{"formula": "monoclinic ordered SnS1.2Se0.8", "sg": "C2/m", "case": "2D form, 1 layer thick", "xc": "rVV10", "cleavage energy [J/m²]": 0.4}
{"formula": "monoclinic AsP5", "sg": "Cm", "case": "2D form, layer count 3", "xc": "rev-vdW-DF2", "cleavage energy [J/m²]": 0.5}
{"formula": "rhombohedral YI3 (yttrium triiodide)", "sg": "R-3", "case": "2D form, layer count 2", "xc": "r2SCAN+D3(BJ)", "cleavage energy [J/m²]": 0.2}
{"formula": "monoclinic SnPt3S8", "sg": "P2/m", "case": "2D form, layer count 3", "xc": "r2SCAN+D3(BJ)", "cleavage energy [J/m²]": 0.4}
{"formula": "monoclinic Sc2BiSbTe6", "sg": "Pm", "case": "2D form, 1 layer thick", "xc": "rVV10", "cleavage energy [J/m²]": 0.5}
{"formula": "orthorhombic ordered In0.5Ga0.5Se", "sg": "Pmm2", "case": "2D form, 1 layer thick", "xc": "rVV10", "cleavage energy [J/m²]": 0.3}
{"formula": "triclinic WReTe4", "sg": "P-1", "case": "2D form, 1 layer thick", "xc": "r2SCAN+D3(BJ)", "cleavage energy [J/m²]": 0.4}
{"formula": "trigonal TaNbCSe2", "sg": "P3m1", "case": "2D form, layer count 3", "xc": "r2SCAN+D3(BJ)", "remark": "doubtful", "cleavage energy [J/m²]": 0.6}
{"formula": "monoclinic Ca2CdI6", "sg": "C2/m", "case": "2D form, layer count 2", "xc": "HSE06+D3", "cleavage energy [J/m²]": 0.1}
{"formula": "monoclinic W2MoS6", "sg": "Cm", "case": "2D form, layer count 2", "xc": "PET-OMat-S+D3(BJ) (machine-learned potential)", "cleavage energy [J/m²]": 0.5}
{"formula": "monoclinic UB2O6 (uranyl metaborate)", "sg": "C2", "case": "2D form, layer count 3", "xc": "r2SCAN+D4", "cleavage energy [J/m²]": 0.4}
{"formula": "trigonal GeI2 (germanium(II) iodide)", "sg": "P-3m1", "case": "2D form, layer count 2", "xc": "DFT (LDA)", "cleavage energy [J/m²]": 0.1}